PdSe2O7 (space group I4/m)
functional: vdW-DF-cx
density: 3.72 g/cm³
E_hull (compound itself excluded from the hull): 206 meV/atom

LaN6NbTa2 (space group Pnma)
functional: DFT (r2SCAN)
density: 8.70 g/cm³
E_hull (compound itself excluded from the hull): 21 meV/atom
E_coh: 6.83 eV/atom

AuCa4Sb3 (space group Fdd2)
functional: DFT (r2SCAN)
density: 4.60 g/cm³
E_coh: 3.48 eV/atom

CF7Y (space group P21/c)
functional: r2SCAN+rVV10
density: 3.82 g/cm³
E_hull (compound itself excluded from the hull): 45 meV/atom
E_coh: 5.13 eV/atom

Br6PoRu (space group P-31c)
functional: r2SCAN+rVV10
density: 5.32 g/cm³
E_hull (compound itself excluded from the hull): 41 meV/atom
E_coh: 2.67 eV/atom

Co2GeSn2 (space group P6/mmm)
functional: DFT (r2SCAN)
density: 7.53 g/cm³
E_hull (compound itself excluded from the hull): 64 meV/atom
E_coh: 3.95 eV/atom
DOS at EF: 0.29 per eV per atom

ErO5SbZr (space group C2221), spin polarisation off
functional: r2SCAN+rVV10
density: 7.00 g/cm³

HgMn2Sn (space group P4/mmm)
functional: r2SCAN+rVV10
density: 9.64 g/cm³
E_coh: 2.76 eV/atom
DOS at EF: 0.498 per eV per atom

Br32Cd17 (space group R-3)
functional: r2SCAN+rVV10
density: 5.56 g/cm³
E_hull (compound itself excluded from the hull): 110 meV/atom
E_coh: 2.35 eV/atom

Ni8Pd (space group I4/mmm)
functional: DFT (r2SCAN)
density: 9.61 g/cm³
E_hull (compound itself excluded from the hull): 23 meV/atom
E_coh: 4.57 eV/atom
DOS at EF: 1.18 per eV per atom

NdMn2GeSi (space group I4mm)
functional: DFT (r2SCAN)
density: 6.41 g/cm³
E_hull (compound itself excluded from the hull): 2 meV/atom
DOS at EF: 0.49 per eV per atom

GdHfLiO4 (space group P4/nmm)
functional: DFT (r2SCAN)
density: 7.22 g/cm³
E_hull (compound itself excluded from the hull): 55 meV/atom
E_coh: 6.73 eV/atom

Se6SiZr2 (space group P-1)
functional: r2SCAN+rVV10
density: 4.81 g/cm³
E_hull (compound itself excluded from the hull): 44 meV/atom
E_coh: 4.84 eV/atom

Sn5Te4 (space group P-3m1)
functional: r2SCAN+rVV10
density: 6.62 g/cm³
E_hull (compound itself excluded from the hull): 94 meV/atom
E_coh: 3.20 eV/atom
DOS at EF: 0.46 per eV per atom

NaBiReTcO6 (space group R3)
functional: DFT (r2SCAN)
density: 8.44 g/cm³
E_hull (compound itself excluded from the hull): 136 meV/atom
E_coh: 4.97 eV/atom

AlGeZr6 (space group P4/mbm)
functional: DFT (r2SCAN)
density: 6.31 g/cm³
E_hull (compound itself excluded from the hull): 96 meV/atom
E_coh: 5.56 eV/atom
DOS at EF: 0.80 per eV per atom

CaCuMnSe4Zn (space group P3m1)
functional: DFT (r2SCAN)
density: 4.89 g/cm³
E_hull (compound itself excluded from the hull): 41 meV/atom
E_coh: 3.64 eV/atom
DOS at EF: 0.11 per eV per atom

Ag3Bi3GaSc (space group P4mm)
functional: r2SCAN+rVV10
density: 9.53 g/cm³
E_hull (compound itself excluded from the hull): 69 meV/atom
E_coh: 3.21 eV/atom
DOS at EF: 0.36 per eV per atom

VO2F (space group P1)
functional: DFT (r2SCAN)
density: 3.50 g/cm³
E_hull (compound itself excluded from the hull): -1 meV/atom
E_coh: 5.45 eV/atom

Ca2Au2O3 (space group Pmm2)
functional: DFT (r2SCAN)
density: 8.33 g/cm³
E_hull (compound itself excluded from the hull): 70 meV/atom
E_coh: 4.67 eV/atom
DOS at EF: 0.14 per eV per atom

NiAs-type nickel bismuthide (space group P63/mmc)
functional: r2SCAN+rVV10
density: 11.73 g/cm³
E_coh: 3.73 eV/atom
DOS at EF: 0.615 per eV per atom

Bi2Ge2Se5 (space group P-3m1)
functional: r2SCAN+rVV10
density: 6.63 g/cm³
E_hull (compound itself excluded from the hull): 44 meV/atom
E_coh: 3.28 eV/atom

MoO5V2 (space group P21/c)
functional: r2SCAN+U
density: 5.42 g/cm³
E_hull (compound itself excluded from the hull): 17 meV/atom
DOS at EF: 0.12 per eV per atom

AuMnPTi (space group P4/mmm)
functional: r2SCAN+rVV10
density: 8.71 g/cm³
E_hull (compound itself excluded from the hull): 364 meV/atom
E_coh: 4.42 eV/atom
DOS at EF: 0.58 per eV per atom